| formula | space group | case | theory | d_max from Te to its first coordination shell [angstrom] | relative change in the (001) interplanar spacing [%] |
|---|---|---|---|---|---|
| Sc2HfTe4 | Cmmm | +1% biaxial strain in the (001) plane | r²SCAN | 2.961 | -0.499 |
| Sb4Se4TeS | No. 10 | under biaxial strain of -1% in the (001) plane | r2SCAN+D3(BJ) | 3.095 | 1.008 |